Calculated properties

trigonal discandium carbide (P-3m1), Hf-on-Sc substitution (Hf_Sc), substituted fraction x = 1/18 | LDA | near-Fermi-level density of states (DOS, window half-width ≈ 0.4 eV) 0.870 states/eV per atom
monoclinic Ga4B3P7 (Cm), neutral P vacancy (V_P) (site 5 of 7), 42-atom supercell, elemental reference states | PET-OMat-S (machine-learned potential) | E_form 2.5 eV
AgNiSO4F (P-1) | HSE06 | calculated largest spacing between adjacent energy levels near the Fermi level 4.807 eV | calculated HOMO-LUMO energy gap ΔEHL 4.807 eV | maximum spin magnetic moment on a single atom 1.775 μ_B
cubic Au4K3Cs (Im-3m) | AM05 | S-wave velocity of the polycrystalline material 1.134 km s⁻¹ | ΘD (elastic) 118.6 K
SnPtS3Te (Cm), neutral S vacancy (site 3 of 6), 24-atom cell | r²SCAN+D3(BJ) | average outward displacement of the defect's nearest neighbors 0.009 Å | largest displacement of a host atom 0.700 Å
hexagonal Ag2Ba2AsSb (P-6m2), (11-20) face, 7.0 Å thick | r2SCAN | ionization potential (IP) 3.7 eV
trigonal Y3AsTe2 (P-3m1), Zr-on-Y substitution (Zr_Y) (next to 3 As and 3 Te), substituted fraction x = 1/12 | LDA | near-Fermi-level density of states (DOS, window half-width ≈ 0.4 eV) 0.544 states/eV per atom
In5PAs3Sb (C2), S substituting for As (site 2 of 3), 1 in 9 | SCAN+rVV10 (remark: doubtful: it includes the strain energy of another functional's geometry) | energy of substitution 0.0 eV
orthorhombic Zn2MgSSe2 (Imm2), (100) face, 9.9 Å thick | N12 | ionization potential (IP) 5.6 eV
Mg3ZnGe2O8 (R-3m), Si substituting for Ge, 1 in 4 | PBEsol | energy of substitution -2.9 eV
monoclinic strontium tungsten oxide (C2/c), Ca-on-Sr substitution (Ca_Sr), substituted fraction x = 1/4 | r2SCAN | energy of substitution 0.2 eV
hexagonal BiAgBa (P63/mmc), (11-20) face, 9.8 Å thick | PBEsol | calculated Eg (direct) 0.329 eV